otherwise H-saturated Si(110), reaction SiH4(g) → SiH3* + H* (dissociative adsorption) at two bonded surface atoms (bare Si and bare Si), 1.25 nm² cell; r²SCAN+rVV10; zero-point correction to the activation barrier (from the adsorbed state) -0.01 eV; zero-point correction to the transition-state energy (relative to the separated reactants) 0.04 eV; zero-point correction to the adsorption energy before reaction 0.05 eV; zero-point correction to the reaction energy (from the separated reactants to the product) 0.07 eV
amorphous SiO₂ slab with an areal density of 4.1 OH per nm², etch step (*O)2Si(OH)2 + HF(g) → (*O)2SiF(OH) + H2O(g) (HF replacing OH, with a neighbouring group of the surface as the proton's relay), at a site where one Si atom starts bonded to O at 1.60, O at 1.63, O at 1.64, O at 1.64 Å, 1.45 nm² cell; r²SCAN+rVV10 (remark: one patch of a glass that a learned potential made; one site of one small amorphous model; the surface is metastable, as it has a lower form); zero-point correction to the activation barrier (from the adsorbed state) -0.06 eV; zero-point correction to the transition-state energy (relative to the separated reactants) 0.00 eV; zero-point correction to the adsorption energy before reaction 0.06 eV; zero-point correction to the reaction energy (from the separated reactants to the separated products) -0.02 eV
adsorbate-free Si(001)-(2×1), reaction SiHCl3(g) → SiCl3* + H* (dissociative adsorption) at neighbouring atoms of two dimers in one row (bare Ge and bare Ge), 2.36 nm² cell; r²SCAN+rVV10; zero-point correction to the activation barrier (from the adsorbed state) -0.06 eV; zero-point correction to the transition-state energy (relative to the separated reactants) -0.06 eV; zero-point correction to the adsorption energy before reaction 0.01 eV